Computed values

Task: estimate the harmonic transition-state theory on rev-vdW-DF2 result for the reaction SiH3F* → SiH2F* + H* on Si/Ti-terminated C54-TiSi2(131) (axes a < b < c) (remark: this method missed its lab check on barriers).
Answer: log10 of the forward rate coefficient in s⁻¹ at 200 °C 12.7, log10 of the forward rate coefficient in s⁻¹ at 300 °C 12.8, log10 of the forward rate coefficient in s⁻¹ at 400 °C 12.9, common logarithm of the rate constant of the back reaction in s⁻¹ per site, at 300 °C and unit coverages 8.1 and log10 of the reactive uptake coefficient per gas-surface collision at T = 300 °C 0.0

Q: What does harmonic transition-state theory on r²SCAN+rVV10//rev-vdW-DF2 give for the reaction CH2C* → CH2* + C* on N-terminated ε-TaN(10-11) (remark: the same calculation in rev-vdW-DF2 missed its lab check on barriers)?
A: The log10 of the forward rate coefficient in s⁻¹ at 200 °C is -8.4, the log10 of the forward rate coefficient in s⁻¹ at 300 °C is -4.7, the log10 of the forward rate coefficient in s⁻¹ at 400 °C is -2.0 and the common logarithm of the rate constant of the back reaction in s⁻¹ per site, at 300 °C and unit coverages is -2.5.

Task: estimate the harmonic transition-state theory on rev-vdW-DF2 result for the formation of 2 O* from surface-bound O₂ on the (111) facet of Rh with 1.9 Cp rings per nm² already adsorbed (periodic surface cell of 1.57 square nanometres) (remark: this method missed its lab check on clean surfaces' barriers).
Answer: log10 of the forward rate coefficient in s⁻¹ at 200 °C 12.5, log10 of the forward rate coefficient in s⁻¹ at 300 °C 12.6, log10 of the forward rate coefficient in s⁻¹ at 400 °C 12.6 and common logarithm of the rate constant of the back reaction in s⁻¹ per site, at 300 °C and unit coverages -9.4

Q: What does harmonic transition-state theory on RPBE//rev-vdW-DF2 give for the reaction C2H2* → 2 CH* on Ir(111) precovered with 7.8 CH per nm² (1.03 nm² cell) (remark: the barrier may be too high, as the path starts above the reactants' lowest state)?
A: The log10 of the forward rate coefficient in s⁻¹ at 200 °C is 0.1, the log10 of the forward rate coefficient in s⁻¹ at 300 °C is 2.4, the log10 of the forward rate coefficient in s⁻¹ at 400 °C is 3.9 and the common logarithm of the rate constant of the back reaction in s⁻¹ per site, at 300 °C and unit coverages is 1.4.

Q: What does harmonic transition-state theory on r²SCAN+rVV10//rev-vdW-DF2 give for Ru–ring bond cleavage on Al-terminated RuAl(100) (Ru(cyclo[CH₂CHCHCHCHCH])(CO)₃* → Ru(CO)₃* + cyclo[CH₂CHCHCHCHCH]*) (remark: the same calculation in rev-vdW-DF2 missed its lab check on barriers)?
A: The log10 of the forward rate coefficient in s⁻¹ at 200 °C is 12.2, the log10 of the forward rate coefficient in s⁻¹ at 300 °C is 12.3, the log10 of the forward rate coefficient in s⁻¹ at 400 °C is 12.4 and the common logarithm of the rate constant of the back reaction in s⁻¹ per site, at 300 °C and unit coverages is -5.0.

Q: What does harmonic transition-state theory on rev-vdW-DF2 give for the reaction OSiO* → SiO* + O* on Al/Sc-terminated Al3Sc(111) (remark: this method missed its lab check on barriers)?
A: The log10 of the forward rate coefficient in s⁻¹ at 200 °C is 10.0, the log10 of the forward rate coefficient in s⁻¹ at 300 °C is 10.4, the log10 of the forward rate coefficient in s⁻¹ at 400 °C is 10.7 and the common logarithm of the rate constant of the back reaction in s⁻¹ per site, at 300 °C and unit coverages is 8.6.

Q: What does harmonic transition-state theory on optB88-vdW//rev-vdW-DF2 give for HCHO* dissociation to CH₂* and O* on NiSi(010) with mixed Ni/Si termination (indexed with b < a < c) (remark: the same calculation in rev-vdW-DF2 missed its lab check on barriers)?
A: The log10 of the forward rate coefficient in s⁻¹ at 200 °C is -0.2, the log10 of the forward rate coefficient in s⁻¹ at 300 °C is 2.1, the log10 of the forward rate coefficient in s⁻¹ at 400 °C is 3.7, the common logarithm of the rate constant of the back reaction in s⁻¹ per site, at 300 °C and unit coverages is -7.4 and the log10 of the reactive uptake coefficient per gas-surface collision at T = 300 °C is 0.0.

Q: What does harmonic transition-state theory on r²SCAN+rVV10//rev-vdW-DF2 give for the reaction WBr5* + SiI3* → WBr4* + SiBrI3* on Si-terminated tetragonal WSi2(112) (remark: the same calculation in rev-vdW-DF2 missed its lab check on barriers; only an estimate, as no saddle converged)?
A: The lg(k_f/s⁻¹) at 200 °C, site-normalised, unit coverages is 0.8, the lg(k_f/s⁻¹) at 300 °C, site-normalised, unit coverages is 2.9 and the lg(k_f/s⁻¹) at 400 °C, site-normalised, unit coverages is 4.4.